Calculated properties

r2SCAN+rVV10 predicts that the monoclinic MoTe2(001)/Cs2PbCl6(111) interface has a shortest interfacial contact distance of 3.61 angstrom and an interfacial dipole of -0.819 eV. r2SCAN+rVV10 gives Im-3m Cs(111) on Fd-3m LiZn(111) an interfacial work of separation of 0.374 J/m², a shortest interfacial contact distance of 3.57 angstrom and a work function difference (Cs minus LiZn) of -0.957 eV. r2SCAN+rVV10 predicts that the TbHg(110)/Ba3P4(100) interface (remark: this method failed a lab check: work of separation) has an interfacial work of separation of 1.45 J/m². r2SCAN+rVV10 with HSE06 band edges gives a LiCl(100)/AgTcO4(001) junction an Ev(LiCl) - Ev(AgTcO4) of -0.209 eV and an Ec(LiCl) - Ec(AgTcO4) of 5.17 eV.